Relaxed structures from a DFT study of the Si vacancy on Si-terminated MnP-type PdSi(001)

They can include metastable forms and reference structures, such as a clean host or a free molecule. Learned potentials proposed many of the starting structures, and made any amorphous part.

A slab (Pd48Si55), relaxed in r2SCAN with the first 48 atoms held:
103
Lattice="6.9001 -11.1664 0 6.9001 11.1664 0 0 0 24" pbc="T T F"
Si 4.313 -6.566 6.5
Si 7.763 -6.566 6.5
Si 0.863 -0.982 6.5
Si 4.313 -0.982 6.5
Si 7.763 -0.982 6.5
Si 11.213 -0.982 6.5
Si 4.313 4.601 6.5
Si 7.763 4.601 6.5
Pd 6.038 -8.358 7.228
Pd 2.587 -2.775 7.228
Pd 6.038 -2.775 7.228
Pd 9.488 -2.775 7.228
Pd 2.587 2.808 7.228
Pd 6.038 2.808 7.228
Pd 9.488 2.808 7.228
Pd 6.038 8.391 7.228
Pd 6.038 -5.567 7.951
Pd 9.488 -5.567 7.951
Pd 2.587 0.017 7.951
Pd 6.038 0.016 7.951
Pd 9.488 0.017 7.951
Pd 12.938 0.017 7.951
Pd 6.038 5.6 7.951
Pd 9.488 5.6 7.951
Si 7.763 -9.357 8.679
Si 4.313 -3.774 8.679
Si 7.763 -3.774 8.679
Si 11.213 -3.774 8.679
Si 4.313 1.809 8.679
Si 7.763 1.809 8.679
Si 11.213 1.809 8.679
Si 7.763 7.393 8.679
Si 6.038 -7.393 9.565
Si 2.587 -1.809 9.565
Si 6.038 -1.809 9.565
Si 9.488 -1.809 9.565
Si 2.587 3.774 9.565
Si 6.038 3.774 9.565
Si 9.488 3.774 9.565
Si 6.038 9.357 9.565
Pd 4.313 -5.6 10.294
Pd 7.763 -5.6 10.294
Pd 0.863 -0.016 10.294
Pd 4.313 -0.016 10.294
Pd 7.763 -0.017 10.294
Pd 11.213 -0.017 10.294
Pd 4.313 5.567 10.294
Pd 7.763 5.567 10.294
Pd 4.319 2.761 10.942
Pd 11.214 2.774 10.915
Pd 7.766 -8.386 10.997
Pd 4.311 -2.801 11.034
Pd 7.747 -2.846 10.982
Pd 11.185 -2.805 11.012
Pd 7.76 2.779 10.998
Pd 7.78 8.322 10.979
Si 2.59 0.941 11.744
Si 6.034 -4.605 11.801
Si 9.513 -4.611 11.835
Si 9.525 0.944 11.752
Si 12.895 0.933 11.764
Si 6.034 0.955 11.752
Si 9.474 6.541 11.83
Si 6.027 6.588 11.807
Si 4.308 -6.516 12.614
Si 0.778 -1.022 12.594
Si 7.788 -1.038 12.595
Si 4.29 4.622 12.578
Si 7.76 -6.679 12.736
Si 4.307 -0.96 12.703
Si 11.171 -1.009 12.763
Si 7.771 4.473 12.754
Pd 5.88 -8.353 13.214
Pd 9.679 2.816 13.216
Pd 2.55 -2.728 13.343
Pd 9.47 -2.748 13.348
Pd 2.716 2.763 13.268
Pd 5.934 2.783 13.294
Pd 6.001 8.467 13.303
Pd 6.046 -2.726 13.364
Pd 6.019 5.524 14.027
Pd 9.471 -5.674 14.099
Pd 6.008 -5.601 14.097
Pd 2.41 0.055 14.114
Pd 6.186 0.073 14.118
Pd 9.295 0.071 14.1
Pd 13.014 0.098 14.15
Pd 9.498 5.519 14.17
Si 7.769 -9.23 14.623
Si 7.788 2.008 14.649
Si 7.675 7.142 14.691
Si 7.798 -3.915 14.804
Si 4.298 1.563 14.923
Si 4.255 -3.905 15.099
Si 4.307 3.951 15.078
Si 11.472 1.948 15.242
Si 7.547 9.474 15.22
Si 7.891 -1.573 15.32
Si 9.484 3.346 15.624
Si 6.405 -7.652 15.65
Si 3.037 -1.873 15.733
Si 5.507 -1.893 15.741
Si 7.877 -5.774 16.141

A slab (Pd48Si55), relaxed in r2SCAN with the first 48 atoms held:
103
Lattice="6.9001 -11.1664 0 6.9001 11.1664 0 0 0 24" pbc="T T F"
Si 4.313 -6.566 6.5
Si 7.763 -6.566 6.5
Si 0.863 -0.982 6.5
Si 4.313 -0.982 6.5
Si 7.763 -0.982 6.5
Si 11.213 -0.982 6.5
Si 4.313 4.601 6.5
Si 7.763 4.601 6.5
Pd 6.038 -8.358 7.228
Pd 2.587 -2.775 7.228
Pd 6.038 -2.775 7.228
Pd 9.488 -2.775 7.228
Pd 2.587 2.808 7.228
Pd 6.038 2.808 7.228
Pd 9.488 2.808 7.228
Pd 6.038 8.391 7.228
Pd 6.038 -5.567 7.951
Pd 9.488 -5.567 7.951
Pd 2.587 0.017 7.951
Pd 6.038 0.016 7.951
Pd 9.488 0.017 7.951
Pd 12.938 0.017 7.951
Pd 6.038 5.6 7.951
Pd 9.488 5.6 7.951
Si 7.763 -9.357 8.679
Si 4.313 -3.774 8.679
Si 7.763 -3.774 8.679
Si 11.213 -3.774 8.679
Si 4.313 1.809 8.679
Si 7.763 1.809 8.679
Si 11.213 1.809 8.679
Si 7.763 7.393 8.679
Si 6.038 -7.393 9.565
Si 2.587 -1.809 9.565
Si 6.038 -1.809 9.565
Si 9.488 -1.809 9.565
Si 2.587 3.774 9.565
Si 6.038 3.774 9.565
Si 9.488 3.774 9.565
Si 6.038 9.357 9.565
Pd 4.313 -5.6 10.294
Pd 7.763 -5.6 10.294
Pd 0.863 -0.016 10.294
Pd 4.313 -0.016 10.294
Pd 7.763 -0.017 10.294
Pd 11.213 -0.017 10.294
Pd 4.313 5.567 10.294
Pd 7.763 5.567 10.294
Pd 11.209 -2.816 10.902
Pd 7.763 2.787 10.929
Pd 7.756 -8.399 10.963
Pd 4.318 -2.808 10.976
Pd 7.764 -2.812 10.965
Pd 4.29 2.77 10.993
Pd 11.235 2.778 11.012
Pd 7.768 8.359 10.989
Si 6.062 0.944 11.737
Si 6.036 -4.625 11.778
Si 9.502 -4.63 11.755
Si 2.571 0.94 11.777
Si 9.476 0.939 11.774
Si 12.944 0.952 11.813
Si 6.028 6.522 11.798
Si 9.485 6.539 11.806
Si 7.801 -6.545 12.617
Si 0.845 -1.034 12.715
Si 4.365 -0.971 12.67
Si 7.79 -1.038 12.673
Si 11.178 -0.973 12.66
Si 4.27 4.5 12.704
Si 7.735 4.672 12.709
Si 4.365 -6.654 12.759
Pd 9.582 -2.721 13.174
Pd 6.149 2.826 13.182
Pd 9.364 2.834 13.195
Pd 5.911 8.446 13.178
Pd 6.124 -8.364 13.346
Pd 2.63 -2.733 13.278
Pd 6.042 -2.733 13.259
Pd 2.515 2.78 13.31
Pd 9.551 -5.546 14.055
Pd 2.629 0.047 14.143
Pd 6.114 0.091 14.124
Pd 5.834 5.535 14.148
Pd 6.169 -5.505 14.171
Pd 9.435 -0.019 14.151
Pd 12.9 -0.05 14.19
Pd 9.539 5.559 14.199
Si 4.358 -3.898 14.744
Si 4.336 1.791 14.711
Si 11.201 1.762 14.709
Si 7.734 -9.583 14.943
Si 11.211 -3.804 14.98
Si 7.853 -7.216 15.105
Si 7.737 1.896 15.055
Si 7.085 -3.558 15.433
Si 8.412 7.504 15.396
Si 9.261 -2.411 15.507
Si 6.272 8.767 15.497
Si 5.841 3.395 15.584
Si 9.663 3.357 15.582
Si 3.119 -1.92 15.674
Si 5.542 -1.786 15.653

A slab (Pd48Si55), relaxed in r2SCAN with the first 48 atoms held:
103
Lattice="6.9001 -11.1664 0 6.9001 11.1664 0 0 0 24" pbc="T T F"
Si 4.313 -6.566 6.5
Si 7.763 -6.566 6.5
Si 0.863 -0.982 6.5
Si 4.313 -0.982 6.5
Si 7.763 -0.982 6.5
Si 11.213 -0.982 6.5
Si 4.313 4.601 6.5
Si 7.763 4.601 6.5
Pd 6.038 -8.358 7.228
Pd 2.587 -2.775 7.228
Pd 6.038 -2.775 7.228
Pd 9.488 -2.775 7.228
Pd 2.587 2.808 7.228
Pd 6.038 2.808 7.228
Pd 9.488 2.808 7.228
Pd 6.038 8.391 7.228
Pd 6.038 -5.567 7.951
Pd 9.488 -5.567 7.951
Pd 2.587 0.017 7.951
Pd 6.038 0.016 7.951
Pd 9.488 0.017 7.951
Pd 12.938 0.017 7.951
Pd 6.038 5.6 7.951
Pd 9.488 5.6 7.951
Si 7.763 -9.357 8.679
Si 4.313 -3.774 8.679
Si 7.763 -3.774 8.679
Si 11.213 -3.774 8.679
Si 4.313 1.809 8.679
Si 7.763 1.809 8.679
Si 11.213 1.809 8.679
Si 7.763 7.393 8.679
Si 6.038 -7.393 9.565
Si 2.587 -1.809 9.565
Si 6.038 -1.809 9.565
Si 9.488 -1.809 9.565
Si 2.587 3.774 9.565
Si 6.038 3.774 9.565
Si 9.488 3.774 9.565
Si 6.038 9.357 9.565
Pd 4.313 -5.6 10.294
Pd 7.763 -5.6 10.294
Pd 0.863 -0.016 10.294
Pd 4.313 -0.016 10.294
Pd 7.763 -0.017 10.294
Pd 11.213 -0.017 10.294
Pd 4.313 5.567 10.294
Pd 7.763 5.567 10.294
Pd 7.763 -8.379 10.93
Pd 11.216 -2.816 10.902
Pd 4.307 -2.808 10.976
Pd 7.757 -2.808 10.989
Pd 4.335 2.77 10.993
Pd 7.769 2.767 10.963
Pd 11.192 2.778 11.012
Pd 7.761 8.354 10.965
Si 2.563 0.944 11.737
Si 6.04 -4.628 11.806
Si 9.498 -4.644 11.798
Si 6.054 0.941 11.777
Si 12.949 0.939 11.774
Si 9.481 0.952 11.813
Si 6.023 6.537 11.754
Si 9.49 6.541 11.778
Si 7.724 4.622 12.617
Si 7.79 -6.494 12.709
Si 0.835 -1.039 12.674
Si 4.26 -0.97 12.669
Si 7.779 -1.035 12.716
Si 11.247 -0.972 12.659
Si 4.355 4.499 12.703
Si 4.26 -6.655 12.759
Pd 6.163 -8.332 13.196
Pd 9.615 -2.72 13.178
Pd 2.476 2.826 13.182
Pd 5.94 8.445 13.174
Pd 2.585 -2.734 13.258
Pd 5.993 -2.733 13.278
Pd 6.109 2.78 13.31
Pd 9.401 2.802 13.346
Pd 9.692 -5.632 14.148
Pd 5.997 0.047 14.143
Pd 2.511 0.091 14.125
Pd 5.974 5.621 14.055
Pd 5.986 -5.607 14.199
Pd 9.524 -0.049 14.191
Pd 12.99 -0.019 14.151
Pd 9.357 5.661 14.171
Si 4.267 -3.899 14.747
Si 4.289 1.789 14.712
Si 11.225 1.762 14.708
Si 7.789 1.584 14.943
Si 11.213 -3.803 14.98
Si 7.791 -9.271 15.057
Si 7.673 3.951 15.104
Si 7.115 -3.662 15.395
Si 8.439 7.608 15.431
Si 9.253 -2.397 15.497
Si 6.265 8.754 15.506
Si 5.863 -7.81 15.582
Si 2.785 3.396 15.584
Si 5.506 -1.922 15.675
Si 3.082 -1.786 15.653

A slab (Pd48Si55), relaxed in r2SCAN with the first 48 atoms held:
103
Lattice="6.9001 -11.1664 0 6.9001 11.1664 0 0 0 24" pbc="T T F"
Si 4.313 -6.566 6.5
Si 7.763 -6.566 6.5
Si 0.863 -0.982 6.5
Si 4.313 -0.982 6.5
Si 7.763 -0.982 6.5
Si 11.213 -0.982 6.5
Si 4.313 4.601 6.5
Si 7.763 4.601 6.5
Pd 6.038 -8.358 7.228
Pd 2.587 -2.775 7.228
Pd 6.038 -2.775 7.228
Pd 9.488 -2.775 7.228
Pd 2.587 2.808 7.228
Pd 6.038 2.808 7.228
Pd 9.488 2.808 7.228
Pd 6.038 8.391 7.228
Pd 6.038 -5.567 7.951
Pd 9.488 -5.567 7.951
Pd 2.587 0.017 7.951
Pd 6.038 0.016 7.951
Pd 9.488 0.017 7.951
Pd 12.938 0.017 7.951
Pd 6.038 5.6 7.951
Pd 9.488 5.6 7.951
Si 7.763 -9.357 8.679
Si 4.313 -3.774 8.679
Si 7.763 -3.774 8.679
Si 11.213 -3.774 8.679
Si 4.313 1.809 8.679
Si 7.763 1.809 8.679
Si 11.213 1.809 8.679
Si 7.763 7.393 8.679
Si 6.038 -7.393 9.565
Si 2.587 -1.809 9.565
Si 6.038 -1.809 9.565
Si 9.488 -1.809 9.565
Si 2.587 3.774 9.565
Si 6.038 3.774 9.565
Si 9.488 3.774 9.565
Si 6.038 9.357 9.565
Pd 4.313 -5.6 10.294
Pd 7.763 -5.6 10.294
Pd 0.863 -0.016 10.294
Pd 4.313 -0.016 10.294
Pd 7.763 -0.017 10.294
Pd 11.213 -0.017 10.294
Pd 4.313 5.567 10.294
Pd 7.763 5.567 10.294
Pd 4.34 -2.799 10.924
Pd 7.735 2.791 10.95
Pd 7.787 -8.397 10.963
Pd 7.744 -2.823 11.004
Pd 11.193 -2.811 10.971
Pd 4.313 2.772 11.011
Pd 11.222 2.754 10.967
Pd 7.767 8.345 10.981
Si 9.464 0.917 11.722
Si 6.01 -4.607 11.785
Si 9.503 -4.633 11.792
Si 2.581 0.93 11.8
Si 6.063 1.006 11.757
Si 12.95 0.957 11.754
Si 9.492 6.518 11.794
Si 6.044 6.57 11.777
Si 4.301 -6.685 12.638
Si 7.785 -6.553 12.621
Si 0.834 -1.044 12.646
Si 7.717 -1.145 12.731
Si 11.17 -0.972 12.664
Si 4.362 -0.937 12.747
Si 4.364 4.51 12.718
Si 7.779 4.628 12.721
Pd 2.719 -2.718 13.184
Pd 9.398 2.791 13.158
Pd 5.981 8.489 13.249
Pd 6.093 -8.377 13.28
Pd 5.86 -2.773 13.32
Pd 9.53 -2.774 13.313
Pd 2.538 2.769 13.336
Pd 6.13 2.881 13.318
Pd 6.233 0.181 14.049
Pd 5.95 -5.649 14.058
Pd 9.576 -5.585 14.138
Pd 9.4 0.033 14.102
Pd 12.938 0.092 14.144
Pd 9.67 5.493 14.134
Pd 6.035 5.693 14.073
Pd 2.414 -0.077 14.214
Si 4.21 1.487 14.618
Si 11.183 1.766 14.707
Si 11.286 -3.853 14.811
Si 7.727 -9.466 14.924
Si 4.135 -3.837 15.029
Si 7.714 -7.08 15.076
Si 7.986 1.808 15.088
Si 6.481 -3.737 15.416
Si 7.055 7.545 15.445
Si 2.26 -2.309 15.498
Si 9.723 3.421 15.572
Si 8.866 -3.778 15.671
Si 10.035 -1.757 15.67
Si 12.443 -1.805 15.677
Si 5.872 2.457 15.829

A slab (Pd48Si55), relaxed in r2SCAN with the first 48 atoms held:
103
Lattice="6.9001 -11.1664 0 6.9001 11.1664 0 0 0 24" pbc="T T F"
Si 4.313 -6.566 6.5
Si 7.763 -6.566 6.5
Si 0.863 -0.982 6.5
Si 4.313 -0.982 6.5
Si 7.763 -0.982 6.5
Si 11.213 -0.982 6.5
Si 4.313 4.601 6.5
Si 7.763 4.601 6.5
Pd 6.038 -8.358 7.228
Pd 2.587 -2.775 7.228
Pd 6.038 -2.775 7.228
Pd 9.488 -2.775 7.228
Pd 2.587 2.808 7.228
Pd 6.038 2.808 7.228
Pd 9.488 2.808 7.228
Pd 6.038 8.391 7.228
Pd 6.038 -5.567 7.951
Pd 9.488 -5.567 7.951
Pd 2.587 0.017 7.951
Pd 6.038 0.016 7.951
Pd 9.488 0.017 7.951
Pd 12.938 0.017 7.951
Pd 6.038 5.6 7.951
Pd 9.488 5.6 7.951
Si 7.763 -9.357 8.679
Si 4.313 -3.774 8.679
Si 7.763 -3.774 8.679
Si 11.213 -3.774 8.679
Si 4.313 1.809 8.679
Si 7.763 1.809 8.679
Si 11.213 1.809 8.679
Si 7.763 7.393 8.679
Si 6.038 -7.393 9.565
Si 2.587 -1.809 9.565
Si 6.038 -1.809 9.565
Si 9.488 -1.809 9.565
Si 2.587 3.774 9.565
Si 6.038 3.774 9.565
Si 9.488 3.774 9.565
Si 6.038 9.357 9.565
Pd 4.313 -5.6 10.294
Pd 7.763 -5.6 10.294
Pd 0.863 -0.016 10.294
Pd 4.313 -0.016 10.294
Pd 7.763 -0.017 10.294
Pd 11.213 -0.017 10.294
Pd 4.313 5.567 10.294
Pd 7.763 5.567 10.294
Pd 7.75 -8.384 10.946
Pd 4.362 -2.81 10.96
Pd 7.729 -2.796 10.972
Pd 11.206 -2.82 10.967
Pd 4.327 2.767 10.982
Pd 7.729 2.783 10.954
Pd 11.242 2.778 10.979
Pd 7.756 8.352 10.953
Si 9.47 0.93 11.718
Si 9.479 -4.672 11.774
Si 6.041 -4.563 11.78
Si 2.593 0.886 11.777
Si 6.034 1.008 11.794
Si 12.956 0.96 11.769
Si 9.494 6.476 11.776
Si 6.052 6.559 11.768
Si 11.211 -1.012 12.621
Si 7.721 -6.548 12.716
Si 4.345 -1.054 12.722
Si 0.833 -1.003 12.67
Si 7.703 -0.965 12.722
Si 4.351 4.5 12.711
Si 7.746 4.598 12.711
Si 4.399 -6.703 12.758
Pd 2.608 -2.776 13.154
Pd 9.434 -2.77 13.205
Pd 2.53 2.795 13.172
Pd 9.399 2.789 13.156
Pd 6.053 8.471 13.242
Pd 6.17 -8.4 13.336
Pd 6.077 -2.673 13.348
Pd 6.099 2.876 13.348
Pd 5.982 -5.412 14.033
Pd 9.538 0.013 14.083
Pd 5.953 0.167 14.086
Pd 9.623 5.485 14.105
Pd 6.019 5.68 14.073
Pd 9.505 -5.656 14.176
Pd 2.546 -0.141 14.181
Pd 12.816 0.077 14.16
Si 11.21 -3.862 14.62
Si 11.219 1.907 14.695
Si 7.822 -9.522 14.831
Si 4.055 -3.853 14.953
Si 3.974 1.686 15.001
Si 8.053 1.727 15.025
Si 8.19 -3.808 15.148
Si 2.199 -2.344 15.473
Si 7.005 7.528 15.47
Si 9.79 -1.96 15.589
Si 2.371 3.402 15.592
Si 9.681 3.459 15.589
Si 12.308 -1.887 15.656
Si 6.079 -3.067 15.79
Si 6.009 2.435 15.803

A slab (Pd48Si55), relaxed in r2SCAN with the first 48 atoms held:
103
Lattice="6.9001 -11.1664 0 6.9001 11.1664 0 0 0 24" pbc="T T F"
Si 4.313 -6.566 6.5
Si 7.763 -6.566 6.5
Si 0.863 -0.982 6.5
Si 4.313 -0.982 6.5
Si 7.763 -0.982 6.5
Si 11.213 -0.982 6.5
Si 4.313 4.601 6.5
Si 7.763 4.601 6.5
Pd 6.038 -8.358 7.228
Pd 2.587 -2.775 7.228
Pd 6.038 -2.775 7.228
Pd 9.488 -2.775 7.228
Pd 2.587 2.808 7.228
Pd 6.038 2.808 7.228
Pd 9.488 2.808 7.228
Pd 6.038 8.391 7.228
Pd 6.038 -5.567 7.951
Pd 9.488 -5.567 7.951
Pd 2.587 0.017 7.951
Pd 6.038 0.016 7.951
Pd 9.488 0.017 7.951
Pd 12.938 0.017 7.951
Pd 6.038 5.6 7.951
Pd 9.488 5.6 7.951
Si 7.763 -9.357 8.679
Si 4.313 -3.774 8.679
Si 7.763 -3.774 8.679
Si 11.213 -3.774 8.679
Si 4.313 1.809 8.679
Si 7.763 1.809 8.679
Si 11.213 1.809 8.679
Si 7.763 7.393 8.679
Si 6.038 -7.393 9.565
Si 2.587 -1.809 9.565
Si 6.038 -1.809 9.565
Si 9.488 -1.809 9.565
Si 2.587 3.774 9.565
Si 6.038 3.774 9.565
Si 9.488 3.774 9.565
Si 6.038 9.357 9.565
Pd 4.313 -5.6 10.294
Pd 7.763 -5.6 10.294
Pd 0.863 -0.016 10.294
Pd 4.313 -0.016 10.294
Pd 7.763 -0.017 10.294
Pd 11.213 -0.017 10.294
Pd 4.313 5.567 10.294
Pd 7.763 5.567 10.294
Pd 11.194 -2.799 10.905
Pd 7.76 2.784 10.949
Pd 11.201 2.767 10.945
Pd 7.783 -8.385 10.976
Pd 4.331 -2.807 10.975
Pd 7.779 -2.804 10.994
Pd 4.291 2.764 10.956
Pd 7.756 8.354 10.989
Si 6.064 0.908 11.748
Si 9.477 0.978 11.75
Si 6.06 -4.662 11.791
Si 9.484 -4.567 11.759
Si 2.58 0.945 11.775
Si 12.942 0.908 11.775
Si 6.028 6.515 11.787
Si 9.473 6.543 11.8
Si 4.281 -6.6 12.655
Si 0.84 -1.065 12.713
Si 7.856 -1.066 12.731
Si 4.36 -0.973 12.68
Si 11.192 -0.917 12.686
Si 4.265 4.535 12.672
Si 7.738 4.593 12.704
Si 7.826 -6.635 12.767
Pd 5.99 -8.362 13.175
Pd 6.036 2.796 13.16
Pd 9.474 2.893 13.205
Pd 5.869 8.43 13.182
Pd 6.03 -2.788 13.276
Pd 2.641 -2.724 13.257
Pd 9.657 -2.681 13.255
Pd 2.636 2.755 13.327
Pd 9.565 -5.449 13.992
Pd 2.583 0.037 14.143
Pd 6.148 0.016 14.137
Pd 9.465 0.192 14.06
Pd 5.889 5.496 14.128
Pd 6.029 -5.672 14.186
Pd 12.988 -0.044 14.182
Pd 9.465 5.539 14.216
Si 7.762 -9.377 14.729
Si 4.284 -3.936 14.727
Si 4.374 1.702 14.795
Si 11.395 -3.882 15.036
Si 11.334 1.809 15.021
Si 7.608 1.877 14.98
Si 7.002 -3.821 15.421
Si 8.476 7.507 15.396
Si 6.368 8.823 15.484
Si 6.216 -7.785 15.577
Si 9.247 -3.124 15.558
Si 9.486 3.264 15.585
Si 5.798 3.436 15.57
Si 3.149 -1.901 15.68
Si 5.603 -1.905 15.65

A slab (Pd48Si55), relaxed in r2SCAN with the first 48 atoms held:
103
Lattice="6.9001 -11.1664 0 6.9001 11.1664 0 0 0 24" pbc="T T F"
Si 4.313 -6.566 6.5
Si 7.763 -6.566 6.5
Si 0.863 -0.982 6.5
Si 4.313 -0.982 6.5
Si 7.763 -0.982 6.5
Si 11.213 -0.982 6.5
Si 4.313 4.601 6.5
Si 7.763 4.601 6.5
Pd 6.038 -8.358 7.228
Pd 2.587 -2.775 7.228
Pd 6.038 -2.775 7.228
Pd 9.488 -2.775 7.228
Pd 2.587 2.808 7.228
Pd 6.038 2.808 7.228
Pd 9.488 2.808 7.228
Pd 6.038 8.391 7.228
Pd 6.038 -5.567 7.951
Pd 9.488 -5.567 7.951
Pd 2.587 0.017 7.951
Pd 6.038 0.016 7.951
Pd 9.488 0.017 7.951
Pd 12.938 0.017 7.951
Pd 6.038 5.6 7.951
Pd 9.488 5.6 7.951
Si 7.763 -9.357 8.679
Si 4.313 -3.774 8.679
Si 7.763 -3.774 8.679
Si 11.213 -3.774 8.679
Si 4.313 1.809 8.679
Si 7.763 1.809 8.679
Si 11.213 1.809 8.679
Si 7.763 7.393 8.679
Si 6.038 -7.393 9.565
Si 2.587 -1.809 9.565
Si 6.038 -1.809 9.565
Si 9.488 -1.809 9.565
Si 2.587 3.774 9.565
Si 6.038 3.774 9.565
Si 9.488 3.774 9.565
Si 6.038 9.357 9.565
Pd 4.313 -5.6 10.294
Pd 7.763 -5.6 10.294
Pd 0.863 -0.016 10.294
Pd 4.313 -0.016 10.294
Pd 7.763 -0.017 10.294
Pd 11.213 -0.017 10.294
Pd 4.313 5.567 10.294
Pd 7.763 5.567 10.294
Pd 4.292 -2.801 10.923
Pd 11.189 2.756 10.948
Pd 7.784 -8.374 10.968
Pd 7.759 -2.816 10.992
Pd 11.229 -2.811 10.984
Pd 4.3 2.756 10.982
Pd 7.753 2.773 10.994
Pd 7.77 8.336 11.007
Si 12.961 0.912 11.711
Si 6.039 -4.639 11.794
Si 9.459 -4.599 11.787
Si 6.035 0.926 11.816
Si 2.568 1.002 11.76
Si 9.477 0.965 11.765
Si 6.049 6.52 11.823
Si 9.511 6.566 11.777
Si 4.31 -6.629 12.602
Si 4.276 4.571 12.578
Si 7.733 4.6 12.647
Si 0.923 -1.143 12.72
Si 7.769 -1.052 12.681
Si 11.245 -0.982 12.682
Si 4.266 -0.938 12.705
Si 7.756 -6.544 12.753
Pd 6.026 -8.378 13.126
Pd 5.891 -2.72 13.199
Pd 2.761 -2.766 13.307
Pd 9.534 -2.701 13.276
Pd 6.005 2.799 13.292
Pd 9.54 2.795 13.304
Pd 2.526 2.881 13.319
Pd 6.001 8.375 13.335
Pd 2.446 0.166 14.048
Pd 5.858 -5.665 14.119
Pd 13.055 0.035 14.083
Pd 9.474 0.107 14.14
Pd 9.57 5.545 14.063
Pd 9.591 -5.515 14.163
Pd 6.14 -0.068 14.218
Pd 5.856 5.524 14.271
Si 7.654 -9.302 14.822
Si 7.743 1.733 14.782
Si 11.339 1.731 14.796
Si 11.146 -3.758 14.857
Si 4.336 1.494 14.884
Si 4.456 -3.861 15.037
Si 4.165 3.817 15.075
Si 7.859 4.099 15.108
Si 9.001 7.476 15.401
Si 8.542 -3.627 15.489
Si 6.378 -2.367 15.503
Si 5.976 -7.737 15.574
Si 9.988 -1.745 15.714
Si 12.424 -1.678 15.681
Si 6.615 7.424 15.727

A slab (Pd48Si55), relaxed in r2SCAN with the first 48 atoms held:
103
Lattice="6.9001 -11.1664 0 6.9001 11.1664 0 0 0 24" pbc="T T F"
Si 4.313 -6.566 6.5
Si 7.763 -6.566 6.5
Si 0.863 -0.982 6.5
Si 4.313 -0.982 6.5
Si 7.763 -0.982 6.5
Si 11.213 -0.982 6.5
Si 4.313 4.601 6.5
Si 7.763 4.601 6.5
Pd 6.038 -8.358 7.228
Pd 2.587 -2.775 7.228
Pd 6.038 -2.775 7.228
Pd 9.488 -2.775 7.228
Pd 2.587 2.808 7.228
Pd 6.038 2.808 7.228
Pd 9.488 2.808 7.228
Pd 6.038 8.391 7.228
Pd 6.038 -5.567 7.951
Pd 9.488 -5.567 7.951
Pd 2.587 0.017 7.951
Pd 6.038 0.016 7.951
Pd 9.488 0.017 7.951
Pd 12.938 0.017 7.951
Pd 6.038 5.6 7.951
Pd 9.488 5.6 7.951
Si 7.763 -9.357 8.679
Si 4.313 -3.774 8.679
Si 7.763 -3.774 8.679
Si 11.213 -3.774 8.679
Si 4.313 1.809 8.679
Si 7.763 1.809 8.679
Si 11.213 1.809 8.679
Si 7.763 7.393 8.679
Si 6.038 -7.393 9.565
Si 2.587 -1.809 9.565
Si 6.038 -1.809 9.565
Si 9.488 -1.809 9.565
Si 2.587 3.774 9.565
Si 6.038 3.774 9.565
Si 9.488 3.774 9.565
Si 6.038 9.357 9.565
Pd 4.313 -5.6 10.294
Pd 7.763 -5.6 10.294
Pd 0.863 -0.016 10.294
Pd 4.313 -0.016 10.294
Pd 7.763 -0.017 10.294
Pd 11.213 -0.017 10.294
Pd 4.313 5.567 10.294
Pd 7.763 5.567 10.294
Pd 4.312 2.781 10.933
Pd 7.739 -8.377 11.018
Pd 4.313 -2.812 10.95
Pd 7.766 -2.817 10.958
Pd 11.213 -2.801 10.965
Pd 7.786 2.79 11.018
Pd 11.213 2.757 10.968
Pd 7.759 8.35 10.958
Si 6.052 -4.644 11.751
Si 9.476 -4.648 11.787
Si 2.597 0.952 11.756
Si 6.028 0.952 11.756
Si 9.485 0.961 11.795
Si 12.94 0.961 11.795
Si 6.049 6.519 11.787
Si 9.473 6.523 11.751
Si 4.312 -6.559 12.588
Si 0.903 -1.013 12.66
Si 4.313 -1 12.68
Si 7.723 -1.014 12.66
Si 11.213 -0.971 12.718
Si 4.312 4.662 12.674
Si 7.697 -6.631 12.777
Si 7.828 4.536 12.777
Pd 2.602 -2.745 13.2
Pd 6.024 -2.746 13.2
Pd 9.498 -2.734 13.209
Pd 2.714 2.833 13.202
Pd 5.911 2.833 13.202
Pd 6.027 8.432 13.209
Pd 5.939 -8.369 13.351
Pd 9.585 2.798 13.351
Pd 5.889 -5.488 14.133
Pd 9.634 5.678 14.134
Pd 9.429 -5.595 14.172
Pd 2.583 0.018 14.155
Pd 6.043 0.016 14.155
Pd 9.364 0.005 14.191
Pd 13.062 0.005 14.191
Pd 6.096 5.572 14.171
Si 7.786 -9.319 14.697
Si 7.739 1.846 14.697
Si 7.774 -3.792 14.87
Si 11.214 -3.742 14.921
Si 4.312 -3.567 14.911
Si 7.753 7.375 14.87
Si 11.213 1.512 14.967
Si 4.312 1.889 15.063
Si 11.212 3.897 15.112
Si 2.479 -2.075 15.582
Si 6.147 -2.078 15.583
Si 9.445 -2.105 15.583
Si 2.438 3.394 15.603
Si 6.186 3.393 15.603
Si 6.083 9.062 15.583
